Computed values

Ti$_{2}$ZrMoC$_{4}$ (R3m, No. 160), (11$\bar{2}$0) surface, 7.8 Å film | r2SCAN | surface energy per unit area: 3.19 J m⁻²
TaNiSi (R$\bar{3}$m, No. 166) | LDA | theoretical E$_{gap}$: 0.00 eV
UReB3 (P63/mmc), Sr substituting for U, 1 in 6 | LDA | D(E) averaged from about 0.4 eV below to about 0.4 eV above E$_{F}$: 0.510 states/eV per atom
NbCo5PtAl (Amm2) | optPBE-vdW | D(E) averaged from about 0.4 eV below to about 0.4 eV above E$_{F}$: 1.145 states/eV per atom | degree of spin polarisation around E$_{F}$: -41.23 % | highest spin magnetic moment among all atomic sites: 1.353 μ_B
Hf2Pd2Au, (001) film, about 10 Å thick (on the ordered crystal's own axes), with Cu for the outermost Au | r2SCAN | D(E) averaged from about 0.2 eV below to about 0.2 eV above E$_{F}$: 0.737 states/eV per atom
Sr$_{2}$Zn$_{4}$In$_{3}$Ge (C222, No. 21), Hg incorporated on the Zn sublattice (HgZn) (site 2 of 3), 1 in 12 | PET-OMat-S (machine-learned potential) | substitution energy E$_{sub}$: 0.03 eV
PdNiGeSi (Pmn21), (100) surface, 5.0 Å film | r2SCAN | mean NN distance: 2.318 Å | film thickness measured between the outermost atomic centers: 3.368 Å | minimum atomic pair distance r$_{min}$: 2.236 Å
NiCu$_{4}$Al$_{5}$ (P4/mmm, No. 123), (110) surface, 8.3 Å film | r2SCAN | work function φ: 4.66 eV
zinc-blende indium mononitride, Au incorporated on the In sublattice (AuIn), 1 in 27 | LDA (remark: doubtful: it includes the strain energy of another functional's geometry) | substitution energy E$_{sub}$: 4.38 eV
Ti$_{4}$ZnGe$_{7}$ (I$\bar{4}$m2, No. 119), Si incorporated on the Ge sublattice (SiGe) (site 3 of 5), 3.57% Si | PBEsol | D(E) averaged from about 0.4 eV below to about 0.4 eV above E$_{F}$: 0.395 states/eV per atom
Na2LiTaS4 (P-42m), neutral Li vacancy, 32-atom cell | PBEsol | total spin magnetic moment of the cell: 1 μ_B | highest spin magnetic moment among all atomic sites: 0.117 μ_B
YRuSi (Pnma, No. 62), (010) surface, 8.6 Å film | PET-OMat-S (machine-learned potential) | surface energy per unit area: 1.49 J m⁻²
Li$_{8}$Pb$_{3}$ (C2/m, No. 12), Ge incorporated on the Pb sublattice (GePb) (14-fold site), 1 in 9 | HSE06 | D(E) averaged from about 0.4 eV below to about 0.4 eV above E$_{F}$: 0.191 states/eV per atom
Ba$_{2}$SrSn$_{2}$Sb$_{4}$ (C2/m, No. 12), (010) surface, 5.3 Å film | PBEsol | ionisation energy: 3.23 eV
ScLiHfSe$_{4}$ (Imma, No. 74) | HSE06 | enthalpy of formation: -1.69 eV atom⁻¹
Ta3TeI7 (P63mc), Br substituting for I (site 2 of 3), 1 in 28 | r2SCAN+rVV10 (remark: doubtful: it includes the strain energy of another functional's geometry) | substitution energy E$_{sub}$: -0.59 eV